With r²SCAN, we obtain for lead mercury zinc selenide (PbHg$_{2}$Zn$_{3}$Se$_{6}$) [Pmm2] a formation energy of -0.54 eV/atom.

Calculations on Zr5Te4 [I4/m] (+1.6% biaxial strain in the (001) plane) with GGA-PBEsol yield an energy relative to the unstrained cell of 4.967 meV/atom and a mean in-plane stress, positive in tension of 1.897 GPa.

With GGA-PBEsol, we obtain for Rb$_{2}$HCl [P4/mmm] a lattice constant a of 4.501 Å, a lattice constant c of 6.363 Å, a density of 2.672 g/cm³ and a mean distance to the nearest neighbour of 3.181 Å.

With r²SCAN, we obtain for CuClI [P1] (P1 order with 62% unlike pairs) (remark: doubtful: it includes the strain energy of another functional's geometry) an energy relative to the P-1 order with 54% unlike pairs of 20.95 meV/atom.

Experiment gives unstrained As (R-3m) a highest zone-centre phonon of 257 cm⁻¹ (A1g mode, crystalline arsenic, Raman). With r²SCAN+D3(BJ), we obtain for gray arsenic (+2.4% biaxial strain in the (0001) plane) (remark: without LO-TO splitting) a highest zone-center phonon of 242 cm-1.

Calculations on SnGeSeTe [R3m] (+3% uniaxial strain along [0001]) with optB86b-vdW (remark: doubtful: the gap is so narrow that the bands may be crossed or inverted) yield a calculated band gap of 0.12 eV.

With r²SCAN+D3(BJ), we obtain for CuSnZn2O4 [Imm2] (at 2 GPa) a volume of 14.3 Å³/atom.

With optB86b-vdW, we obtain for W2TiSiC4 [P3m1] a density of states within about 0.2 eV of the Fermi level of 0.481 states/eV per atom.

With HSEsol, we obtain for CsHgN$_{3}$O$_{6}$ [R3] (-3% biaxial strain in the (0001) plane) a calculated band gap of 2.54 eV.

With GGA-PBEsol, we obtain for bismuth dioxide [I4$_{1}$/amd] a bulk modulus of 113 GPa.

Calculations on HfWS$_{2}$Te$_{2}$ [P3m1] with SCAN (remark: doubtful: it includes the strain energy of another functional's geometry) yield a formation energy of -0.67 eV/atom.

With MACE-MPA-0 (machine-learned potential), we obtain for SrAuO2 [R-3m] an elastic constant C44 of 10.40 GPa, a Poisson's ratio (Hill average) of 0.349, a longitudinal speed of sound in a polycrystal of 3.411 km/s, a transverse speed of sound in a polycrystal of 1.643 km/s and an elastic Debye temperature of 201.3 K.

With vdW-DF-C09, we obtain for Mg$_{2}$Cd$_{2}$S$_{3}$Te [R3m] a volume of 26.2 Å³/atom.

With optB88-vdW, we obtain for the Zr-Pd-Cu compound Zr$_{3}$Pd$_{2}$Cu [Cmmm] a density of states within about 0.2 eV of the Fermi level of 1.085 states/eV per atom.

With r²SCAN, we obtain for InScB2N4 [I-42m] an elastic constant C33 of 473.4 GPa, an elastic constant C44 of 24.06 GPa, a Poisson's ratio (Hill average) of 0.373, a longitudinal speed of sound in a polycrystal of 7.717 km/s, a transverse speed of sound in a polycrystal of 3.473 km/s and an elastic Debye temperature of 545.7 K.

Calculations on the La-Y-Rh-In compound LaYRh$_{2}$In$_{4}$ [C2/m] (at 4.5 GPa) with r²SCAN yield a change in volume of -4.447 %.

With CHGNet 0.3.0+D3(BJ) (machine-learned potential), we obtain for InBiSb$_{2}$O$_{8}$ [I$\bar{4}$] (remark: without LO-TO splitting) a highest zone-center phonon of 632 cm-1.

Calculations on antifluorite magnesium germanide (on the lattice of Mg2Si) with LDA yield a lowest optical phonon at the zone centre (negative if imaginary) of 229.0 cm⁻¹.

With PET-OMAD-S (machine-learned potential), we obtain for InK2AsI6 [#146] an elastic constant C44 of 9.54 GPa, a Poisson's ratio (Hill average) of 0.302, a longitudinal speed of sound in a polycrystal of 2.256 km/s, a transverse speed of sound in a polycrystal of 1.202 km/s and an elastic Debye temperature of 116.2 K.

With HSE06, we obtain for YIr2GeP [I4mm] a density of states within about 0.2 eV of the Fermi level of 0.259 states/eV per atom.

With HSE06, we obtain for a free-standing 2D crystal of WMoS$_{3}$Se (+2% uniaxial strain in its plane, at right angles to a shortest lattice vector, other dimensions held) an electron effective mass of 0.33 m_e.

Calculations on Ga$_{5}$N$_{4}$As [R3m] with GGA-PBEsol yield a volume of 13.2 Å³/atom.

Calculations on Ga$_{2}$Al$_{2}$N$_{3}$P [Cm] (+2% uniaxial strain along [001], other dimensions held) with r²SCAN yield a mean distance to the nearest neighbour of 1.989 Å, a shortest distance from N to its first shell of neighbours of 1.921 Å and a longest distance from N to its first shell of neighbours of 2.188 Å.

With r²SCAN+D3(BJ), we obtain for scandium thiophosphate [P$\bar{1}$] (-0.75% biaxial strain in the (001) plane) a calculated smallest direct gap of 2.177 eV.